{"formula": "a-Si3N4 surface at coverages of 4.3 nm⁻² for NH2 and 4.3 nm⁻² for NH", "case": "etch step (*N)2(*NH)SiF + HF(g) + H2O(g) → (*N)2SiF2 + *NH2 + H2O(g) (HF breaking the Si-N back bond (to *NH), with H2O as the proton's relay), 1.16 nm² slab cell, reaction at the Si with starting bonds of 1.61 Å to F and 1.70, 1.78 and 1.82 Å to N, of which the 1.70 Å one is cleaved", "xc": "r2SCAN+rVV10", "remark": "one patch of a glass that a learned potential made; one site of one small amorphous model; the surface is metastable, as it has a lower form", "zero-point energy correction to the co-adsorption energy of the two reactant molecules [eV]": 0.18}
{"formula": "fluorinated rutile TiO2(110), with 5.2 terminal F and 5.2 bridging F per nm²", "case": "etch step *TiF2 + *O + HF(g) + H2O(g) → *TiF2-F + *O-H + H2O(g) (HF splitting its H-F bond over TiF2 and O, with H2O as the proton's relay), at a site where one Ti atom starts bonded to O at 1.86, O at 1.90, O at 1.90, O at 2.02, F at 1.97, F at 1.97 Å, 1.15 nm² cell", "xc": "r2SCAN+rVV10", "remark": "sensitive to the slab's thickness; the surface is metastable, as it has a lower form", "zero-point correction to the co-adsorption energy of both molecules before reaction [eV]": 0.18, "change in zero-point energy from the separated reactants to the separated products [eV]": 0.14}